Relaxed structures from a DFT study of N on Te's site at the Te core of the 30° Shockley partial in CdTe (F-43m)

They can include metastable forms and reference structures, such as a clean host or a free molecule. Learned potentials proposed many of the starting structures, and made any amorphous part.

The defect in the dipole's cell (Cd288NTe287, charge +2, net moment 1 μB), relaxed in r2SCAN:
576
Lattice="24.8616 -22.7179 1.0841 23.4425 22.7179 -1.3517 0 0 18.5481" pbc="T T T"
Cd 33.175 11.839 -0.651
Cd 17.096 11.768 -0.556
Te 17.13 14.628 -0.55
Te 27.868 7.07 -0.452
Cd 30.526 8.038 -0.523
Te 22.474 10.821 -0.485
Te 30.513 10.869 -0.54
Cd 25.148 11.782 -0.481
Te 25.177 14.628 -0.451
Cd 19.823 15.561 -0.465
Cd 27.851 15.591 -0.489
Cd 27.925 4.237 -0.36
Cd 22.476 7.972 -0.447
Te 19.896 18.413 -0.377
Te 27.917 18.434 -0.395
Cd 22.589 19.379 -0.349
Cd 33.449 0.506 -0.156
Te 22.723 -0.46 -0.074
Cd 25.4 0.451 -0.131
Cd 31.076 -3.349 0.091
Te 36.62 -4.203 0.194
Te 20.286 -4.136 0.183
Te 17.765 -8.015 0.34
Cd 36.601 -7.087 0.314
Cd 15.023 -3.254 0.336
Cd 17.781 0.189 0.352
Cd 12.428 -7.141 0.62
Cd 39.332 -3.38 0.609
Te 12.42 -4.329 0.729
Te 9.744 -8.056 0.757
Cd 7.147 -3.312 0.888
Te 39.596 -0.503 0.929
Te 47.631 -0.493 0.892
Cd 44.972 0.471 0.937
Te 7.307 -0.47 1.064
Cd 4.651 0.51 1.107
Te 4.901 3.337 1.331
Cd 7.606 4.273 1.347
Cd 39.954 4.37 1.332
Te 7.666 7.115 1.44
Te 39.931 7.174 1.414
Cd 10.375 8.012 1.541
Cd 37.222 0.75 1.572
Te 13.162 3.191 1.625
Te 37.251 3.507 1.643
Cd 34.535 8.124 1.636
Cd 13.077 11.798 1.633
Te 15.776 7.041 1.715
Te 34.547 10.941 1.656
Cd 15.843 4.192 1.751
Te 31.895 7.109 1.791
Cd 18.457 7.986 1.808
Te 18.451 10.839 1.768
Te 26.489 10.83 1.834
Cd 21.135 11.778 1.827
Cd 29.157 11.8 1.781
Te 29.181 14.64 1.822
Te 21.181 3.159 1.913
Cd 31.916 4.285 1.869
Te 23.82 7.004 1.871
Cd 26.483 7.984 1.86
Te 21.167 14.627 1.852
Cd 23.849 15.582 1.869
Cd 26.606 19.401 1.931
Te 29.286 3.286 1.963
Cd 23.841 4.144 1.957
Te 23.924 18.428 1.961
N 18.839 -0.488 2.142
Cd 20.9 0.264 2.085
Cd 13.719 0.356 2.081
Te 26.816 -0.498 2.163
Te 34.845 -0.504 2.176
Cd 29.47 0.458 2.154
Cd 18.942 -2.669 2.329
Te 32.481 -4.262 2.424
Te 24.334 -4.239 2.355
Cd 27.007 -3.333 2.35
Te 21.732 -19.415 2.522
Cd 24.414 -18.436 2.452
Te 24.474 -15.6 2.531
Cd 27.16 -14.653 2.507
Te 27.176 -11.812 2.518
Cd 29.86 -10.875 2.534
Te 21.766 -7.997 2.525
Te 29.843 -8.029 2.48
Cd 24.443 -7.065 2.465
Cd 32.531 -7.122 2.539
Cd 35.174 -3.371 2.475
Cd 19.173 -14.605 2.629
Te 35.249 -11.849 2.612
Cd 21.815 -10.828 2.561
Te 37.95 -8.048 2.648
Te 16.48 -4.174 2.575
Te 19.141 -11.784 2.671
Cd 16.474 -7.006 2.658
Cd 13.793 -10.855 2.849
Cd 40.648 -7.15 2.85
Te 13.818 -8.035 2.904
Te 40.705 -4.283 2.928
Cd 43.421 -3.363 3.026
Cd 8.408 -7.114 3.08
Cd 11.122 -3.306 3.054
Te 8.453 -4.279 3.189
Te 43.612 -0.513 3.241
Te 11.237 -0.485 3.277
Cd 40.992 0.511 3.253
Cd 8.642 0.587 3.337
Te 3.355 -0.473 3.443
Cd 0.682 0.481 3.484
Te 41.194 3.317 3.634
Te 8.975 3.377 3.678
Cd 38.59 8.108 3.744
Cd 11.734 4.244 3.82
Cd 17.812 0.317 3.889
Te 11.714 7.084 3.886
Te 35.901 7.205 3.942
Te 17.26 3.172 4.048
Cd 35.849 4.407 3.974
Cd 14.425 7.968 4.031
Te 14.418 10.834 3.966
Cd 33.175 11.844 3.981
Te 19.817 7.062 4.139
Cd 30.522 8.039 4.108
Te 22.482 10.841 4.148
Te 30.514 10.871 4.093
Cd 17.102 11.774 4.082
Te 17.132 14.632 4.088
Cd 27.857 15.598 4.146
Te 33.274 3.314 4.192
Cd 19.889 4.225 4.196
Te 27.864 7.067 4.177
Cd 22.498 7.997 4.18
Cd 25.158 11.794 4.152
Te 25.183 14.638 4.185
Cd 19.826 15.561 4.171
Te 27.921 18.444 4.247
Te 22.691 -0.48 4.338
Te 25.252 3.275 4.286
Cd 27.911 4.231 4.268
Te 19.896 18.414 4.258
Cd 22.589 19.377 4.283
Cd 25.368 0.438 4.423
Te 15.108 -0.471 4.476
Te 30.836 -0.51 4.487
Cd 33.454 0.506 4.485
Te 20.248 -4.153 4.587
Cd 28.431 -18.442 4.745
Te 28.398 -4.26 4.677
Cd 22.932 -3.291 4.662
Cd 31.078 -3.347 4.726
Te 25.74 -19.401 4.764
Cd 20.436 -18.43 4.848
Te 28.501 -15.603 4.823
Cd 31.192 -14.661 4.847
Cd 25.828 -10.864 4.832
Te 25.794 -8.027 4.784
Cd 28.473 -7.101 4.791
Cd 20.404 -6.978 4.805
Te 36.619 -4.207 4.831
Te 20.472 -15.601 4.936
Cd 23.15 -14.635 4.854
Te 23.146 -11.8 4.874
Te 31.216 -11.814 4.856
Cd 33.915 -10.907 4.935
Te 33.914 -8.041 4.867
Cd 15.068 -3.267 4.856
Cd 17.8 -10.828 4.992
Te 17.761 -8.001 4.983
Cd 36.599 -7.092 4.951
Te 15.131 -11.794 5.157
Cd 12.439 -7.155 5.222
Cd 39.331 -3.383 5.247
Te 12.468 -4.333 5.302
Te 9.749 -8.046 5.386
Cd 7.156 -3.34 5.527
Te 47.625 -0.495 5.517
Te 39.599 -0.505 5.567
Cd 12.642 0.415 5.594
Cd 44.967 0.472 5.568
Te 7.408 -0.474 5.704
Cd 4.71 0.481 5.766
Te 4.919 3.32 5.978
Cd 7.611 4.289 5.99
Cd 39.954 4.369 5.969
Te 39.931 7.173 6.049
Te 13.049 3.206 6.144
Te 7.67 7.122 6.097
Cd 37.226 0.75 6.211
Cd 10.391 7.981 6.229
Te 37.25 3.506 6.279
Cd 15.796 4.034 6.297
Te 15.757 6.93 6.342
Cd 34.525 8.106 6.269
Te 34.53 10.921 6.289
Cd 13.075 11.798 6.273
Te 31.884 7.099 6.423
Cd 18.417 7.952 6.44
Te 18.437 10.81 6.404
Cd 29.175 11.825 6.415
Cd 31.908 4.274 6.501
Te 23.851 7.064 6.507
Cd 26.52 8.018 6.496
Te 26.506 10.858 6.469
Cd 21.121 11.76 6.463
Te 21.158 14.613 6.488
Te 29.2 14.665 6.456
Cd 23.839 15.573 6.506
Te 18.806 -0.523 6.599
Te 21.235 3.267 6.554
Te 29.276 3.28 6.591
Cd 23.898 4.223 6.599
Te 23.91 18.42 6.596
Cd 26.586 19.396 6.57
Cd 21.479 0.416 6.721
Te 26.773 -0.491 6.763
Te 34.849 -0.506 6.815
Cd 29.438 0.45 6.776
Te 24.336 -4.249 6.963
Cd 19.034 -3.341 7.003
Cd 27.01 -3.32 6.974
Cd 24.412 -18.437 7.085
Cd 27.156 -14.65 7.138
Te 21.748 -7.987 7.124
Te 29.843 -8.03 7.116
Cd 24.434 -7.083 7.095
Te 32.48 -4.26 7.061
Cd 35.175 -3.374 7.113
Te 21.73 -19.416 7.157
Te 24.472 -15.6 7.166
Te 27.173 -11.811 7.152
Cd 29.857 -10.876 7.166
Cd 21.811 -10.819 7.186
Cd 32.531 -7.119 7.17
Te 16.342 -4.236 7.235
Cd 19.173 -14.609 7.263
Te 35.253 -11.871 7.267
Te 19.141 -11.787 7.299
Te 37.949 -8.05 7.287
Cd 16.414 -7.058 7.303
Cd 13.774 -10.882 7.486
Te 13.761 -8.062 7.547
Cd 40.648 -7.15 7.488
Te 40.707 -4.283 7.566
Cd 8.432 -7.085 7.715
Cd 11.241 -3.415 7.668
Cd 43.424 -3.362 7.663
Te 8.515 -4.239 7.82
Te 43.617 -0.512 7.88
Cd 40.995 0.509 7.892
Te 11.772 -0.608 8.072
Te 3.33 -0.477 8.061
Cd 0.661 0.487 8.107
Cd 8.28 0.676 8.105
Te 9.008 3.347 8.327
Te 41.194 3.315 8.271
Cd 38.583 8.095 8.38
Cd 11.822 4.075 8.539
Te 11.728 6.956 8.546
Cd 35.843 4.399 8.611
Te 35.894 7.197 8.578
Cd 14.413 7.932 8.643
Te 14.414 10.802 8.594
Cd 33.16 11.812 8.617
Cd 30.525 8.03 8.747
Te 30.499 10.859 8.731
Cd 17.095 11.762 8.716
Te 17.129 14.622 8.723
Te 17.147 3.288 8.762
Te 33.266 3.311 8.827
Cd 19.87 4.223 8.844
Te 19.804 7.059 8.773
Te 27.867 7.07 8.818
Cd 22.491 7.995 8.818
Te 22.476 10.839 8.786
Cd 25.154 11.79 8.788
Te 25.176 14.633 8.82
Cd 19.822 15.558 8.806
Cd 27.851 15.589 8.78
Cd 17.848 0.599 8.945
Te 25.274 3.284 8.923
Cd 27.931 4.238 8.908
Te 19.896 18.411 8.896
Te 27.907 18.433 8.875
Cd 22.589 19.379 8.924
Te 14.41 -0.642 9.004
Te 22.793 -0.487 9.092
Te 30.82 -0.511 9.111
Cd 25.462 0.454 9.099
Cd 33.439 0.502 9.113
Te 20.349 -4.26 9.346
Te 28.389 -4.259 9.306
Cd 23.017 -3.316 9.292
Te 25.733 -19.397 9.4
Cd 28.423 -18.439 9.375
Te 25.789 -8.028 9.418
Cd 28.47 -7.102 9.424
Cd 31.072 -3.348 9.361
Cd 20.437 -18.431 9.485
Te 28.491 -15.6 9.456
Cd 23.149 -14.632 9.488
Cd 31.174 -14.644 9.488
Te 23.14 -11.796 9.503
Te 31.21 -11.801 9.493
Cd 25.825 -10.867 9.47
Te 33.911 -8.028 9.503
Cd 20.428 -7.094 9.475
Te 36.619 -4.208 9.47
Te 20.472 -15.601 9.573
Cd 17.795 -10.859 9.626
Cd 33.908 -10.888 9.565
Te 17.756 -8.034 9.607
Cd 36.601 -7.093 9.592
Cd 14.917 -3.438 9.567
Te 15.121 -11.807 9.794
Cd 12.396 -7.231 9.892
Cd 39.331 -3.383 9.884
Te 9.704 -8.083 10.03
Te 12.326 -4.414 10.055
Cd 7.147 -3.369 10.148
Te 39.593 -0.505 10.202
Te 47.636 -0.493 10.158
Cd 44.976 0.471 10.208
Te 7.287 -0.51 10.404
Cd 4.623 0.492 10.406
Te 4.905 3.323 10.605
Cd 7.599 4.288 10.643
Cd 39.95 4.363 10.606
Te 7.667 7.124 10.716
Te 39.926 7.166 10.687
Cd 37.215 0.743 10.844
Cd 10.383 8.002 10.827
Te 13.145 3.194 10.938
Te 37.246 3.5 10.916
Cd 34.527 8.102 10.91
Te 34.525 10.916 10.929
Cd 13.086 11.779 10.908
Te 15.776 7.039 11.002
Te 18.449 10.839 11.044
Cd 15.804 4.194 11.123
Cd 31.914 4.275 11.143
Te 23.84 7.06 11.146
Te 31.886 7.098 11.063
Cd 18.46 7.988 11.094
Cd 26.511 8.009 11.136
Te 26.492 10.848 11.109
Cd 21.133 11.78 11.103
Cd 29.161 11.803 11.058
Te 21.165 14.629 11.126
Te 29.168 14.64 11.098
Cd 23.848 15.582 11.145
Te 21.228 3.283 11.19
Te 29.283 3.282 11.235
Cd 23.908 4.219 11.229
Te 23.922 18.428 11.234
Cd 26.604 19.4 11.215
Te 18.709 -0.487 11.413
Te 26.815 -0.494 11.436
Te 34.834 -0.507 11.448
Cd 21.411 0.448 11.386
Cd 29.474 0.454 11.428
Cd 13.591 0.395 11.483
Te 24.355 -4.255 11.627
Cd 18.99 -3.334 11.643
Cd 27.029 -3.327 11.623
Cd 24.411 -18.43 11.726
Cd 24.444 -7.091 11.74
Te 32.474 -4.261 11.697
Cd 35.169 -3.373 11.747
Te 21.731 -19.415 11.796
Te 24.468 -15.593 11.806
Cd 27.156 -14.651 11.779
Te 27.169 -11.81 11.792
Cd 21.817 -10.853 11.837
Cd 29.854 -10.874 11.81
Te 21.767 -8.021 11.802
Te 29.835 -8.027 11.754
Cd 32.525 -7.121 11.812
Cd 19.169 -14.617 11.9
Te 35.253 -11.859 11.886
Te 19.138 -11.796 11.939
Te 37.953 -8.064 11.922
Cd 16.417 -7.114 11.935
Te 16.34 -4.285 11.856
Cd 13.773 -10.905 12.132
Cd 40.648 -7.155 12.124
Te 13.762 -8.088 12.199
Te 40.705 -4.288 12.202
Cd 43.421 -3.366 12.3
Cd 8.397 -7.128 12.368
Cd 11.074 -3.313 12.389
Te 8.417 -4.295 12.478
Te 43.612 -0.515 12.511
Cd 40.991 0.509 12.526
Te 11.151 -0.502 12.634
Te 3.339 -0.475 12.739
Cd 8.577 0.598 12.709
Cd 0.669 0.483 12.758
Te 41.192 3.315 12.909
Te 8.969 3.385 12.964
Cd 38.587 8.091 13.023
Cd 11.73 4.238 13.175
Te 11.716 7.077 13.173
Te 35.896 7.195 13.219
Te 14.42 10.821 13.247
Cd 35.847 4.397 13.25
Cd 14.429 7.952 13.336
Cd 33.172 11.832 13.259
Te 17.239 3.294 13.444
Te 19.82 7.076 13.424
Cd 30.527 8.035 13.386
Te 22.481 10.853 13.426
Te 30.51 10.866 13.369
Cd 17.102 11.77 13.363
Cd 25.158 11.799 13.431
Te 17.132 14.628 13.363
Cd 19.826 15.559 13.448
Cd 27.855 15.6 13.428
Te 33.27 3.31 13.468
Cd 19.922 4.24 13.527
Cd 27.925 4.237 13.546
Te 27.868 7.071 13.455
Cd 22.5 8.011 13.464
Te 25.179 14.642 13.462
Te 19.895 18.411 13.533
Te 27.917 18.442 13.526
Te 25.266 3.285 13.563
Cd 22.589 19.376 13.559
Te 22.769 -0.483 13.726
Cd 25.442 0.454 13.74
Te 14.943 -0.525 13.825
Te 30.826 -0.508 13.77
Cd 33.446 0.502 13.761
Cd 22.993 -3.313 13.936
Cd 17.554 0.509 13.884
Te 25.737 -19.399 14.035
Cd 28.429 -18.44 14.018
Te 28.394 -4.256 13.959
Te 20.321 -4.24 13.989
Cd 31.077 -3.346 14.002
Cd 20.435 -18.43 14.122
Te 28.5 -15.601 14.092
Cd 31.193 -14.663 14.132
Cd 23.146 -14.628 14.134
Te 31.215 -11.815 14.128
Cd 25.823 -10.865 14.111
Te 25.788 -8.026 14.069
Te 33.912 -8.041 14.136
Cd 20.42 -7.073 14.123
Cd 28.469 -7.099 14.068
Te 36.617 -4.208 14.102
Te 20.47 -15.6 14.212
Te 23.138 -11.791 14.166
Cd 33.914 -10.907 14.206
Cd 36.598 -7.094 14.219
Cd 15.037 -3.335 14.206
Cd 17.798 -10.859 14.268
Te 17.756 -8.036 14.254
Te 15.126 -11.813 14.439
Cd 12.414 -7.15 14.524
Cd 39.33 -3.383 14.52
Te 12.415 -4.332 14.633
Te 9.733 -8.061 14.67
Cd 7.145 -3.297 14.814
Te 39.599 -0.506 14.84
Te 47.617 -0.496 14.792
Cd 44.96 0.472 14.841
Te 7.358 -0.46 15.038
Cd 12.518 0.363 15.047
Cd 4.687 0.5 15.074
Cd 39.955 4.367 15.245
Te 4.91 3.333 15.251
Cd 7.617 4.27 15.304
Te 39.934 7.17 15.328
Te 7.671 7.112 15.373
Cd 37.227 0.749 15.486
Te 13.054 3.183 15.464
Cd 10.386 7.987 15.516
Cd 34.526 8.104 15.547
Cd 13.072 11.805 15.544
Te 37.251 3.505 15.556
Te 34.529 10.919 15.568
Te 15.751 6.927 15.659
Te 31.885 7.098 15.702
Cd 18.412 7.945 15.736
Te 18.436 10.806 15.685
Te 26.503 10.856 15.746
Cd 21.119 11.758 15.747
Cd 29.173 11.816 15.695
Te 29.191 14.653 15.735
Cd 15.797 4.027 15.782
Cd 31.91 4.274 15.78
Te 23.851 7.067 15.785
Cd 26.521 8.017 15.775
Te 21.157 14.611 15.766
Cd 23.837 15.571 15.785
Te 21.246 3.277 15.86
Te 29.278 3.281 15.873
Cd 23.908 4.228 15.878
Te 23.908 18.418 15.874
Cd 26.586 19.392 15.851
Te 26.775 -0.487 16.093
Te 34.849 -0.506 16.088
Cd 21.482 0.437 16.085
Cd 29.441 0.451 16.072
Te 18.81 -0.48 16.239
Te 32.48 -4.259 16.335
Te 24.34 -4.243 16.269
Cd 19.015 -3.313 16.335
Cd 27.015 -3.318 16.265
Te 21.728 -19.415 16.431
Cd 24.41 -18.435 16.357
Te 24.472 -15.599 16.44
Cd 27.157 -14.649 16.41
Te 27.173 -11.809 16.427
Cd 29.858 -10.876 16.44
Te 29.843 -8.029 16.388
Cd 24.432 -7.078 16.384
Cd 32.531 -7.118 16.441
Cd 35.175 -3.374 16.384
Cd 19.176 -14.608 16.541
Te 35.251 -11.866 16.538
Cd 21.809 -10.805 16.488
Te 21.743 -7.97 16.473
Te 16.354 -4.268 16.527
Te 19.143 -11.787 16.582
Te 37.949 -8.044 16.557
Cd 16.414 -7.079 16.576
Cd 13.77 -10.881 16.764
Te 13.76 -8.065 16.827
Cd 40.648 -7.148 16.761
Te 40.707 -4.282 16.838
Cd 43.424 -3.362 16.937
Cd 8.419 -7.098 17.002
Cd 11.149 -3.306 16.969
Te 8.47 -4.265 17.107
Te 43.616 -0.512 17.155
Cd 40.996 0.51 17.166
Te 3.307 -0.481 17.35
Te 11.454 -0.552 17.43
Cd 0.647 0.487 17.386
Cd 8.777 0.463 17.364
Te 41.196 3.316 17.547
Te 8.99 3.295 17.608
Cd 38.588 8.106 17.657
Cd 11.756 4.076 17.819
Te 11.727 6.97 17.821
Cd 35.846 4.406 17.887
Te 35.899 7.204 17.856
Cd 14.4 7.963 17.933
Te 14.41 10.828 17.87
Te 17.207 3.046 18.102
Te 33.271 3.314 18.104
Te 19.797 7.021 18.051
Te 25.268 3.282 18.204
Cd 19.812 4.172 18.166
Te 14.922 -0.517 18.293
Te 30.832 -0.511 18.395
Cd 28.418 -18.433 18.648
Te 28.394 -4.26 18.591
Cd 22.97 -3.284 18.568
Te 25.729 -19.397 18.672
Te 28.492 -15.595 18.729
Cd 25.83 -10.864 18.748
Te 25.794 -8.026 18.7
Cd 28.474 -7.102 18.7
Cd 20.438 -18.429 18.761
Cd 23.152 -14.633 18.766
Cd 31.179 -14.647 18.761
Te 23.146 -11.797 18.79
Te 31.212 -11.802 18.765
Cd 33.907 -10.883 18.836
Te 33.912 -8.024 18.774
Cd 20.4 -6.97 18.799
Te 20.474 -15.599 18.851
Cd 17.803 -10.839 18.908
Te 15.131 -11.796 19.068
